Computed values

With DD-RSH-CAM, we obtain for Re replacing Ca (Re_{Ca}) in CaF2 (space group Fm-3m, #225) a distance from the Re atom to its nearest neighbour, F (charge +4) of 1.89 Å, a displacement of the Re atom from the lattice site (charge +4) of 0.02 Å, a distance from the Re atom to its nearest neighbour, F (charge +3) of 1.98 Å, a displacement of the Re atom from the lattice site (charge +3) of 0.00 Å, a distance from the Re atom to its nearest neighbour, F (charge +2) of 2.05 Å and a displacement of the Re atom from the lattice site (charge +2) of 0.00 Å.